Simulation summary

r2SCAN+rVV10 gives the reaction Fe* + 2 Cl* + CH4(g) → Fe vacancy + FeCl(CH3)(g) + HCl(g) at a top Fe atom (originally bonded to 5 Cl) on FeCl2 surface with (10-14) orientation (in-plane supercell area: 1.50 nm2) (remark: this method missed its lab check on which materials etch; includes a rearrangement of the surface; the vacancy's form may be peculiar to r2SCAN+rVV10) a total reaction energy per atom removed of 4.43 eV. r2SCAN+rVV10 gives the etch reaction LaF3(s) + 3 NH3(g) → La(NH2)3(g) + 3 HF(g) of bulk LaF3 [P-3c1] a total reaction energy per atom removed of 9.35 eV.